Calculated properties

Formula	System	Theory	Remark	Reaction energy (each species adsorbed separately) [eV]
the reaction Ru(acac)3* + O* → Ru(acac)2* + CH3C(O)2CHC(CH3)O* on Ru(10-15)	acac: acetylacetonate	rev-vdW-DF2	this method puts whole depositions too far uphill	-0.75
surface step CH3OH* + Br* → CH3O* + HBr* on the (111) face of molybdenum	-	optB88-vdW//rev-vdW-DF2	not checked against measurements	1.35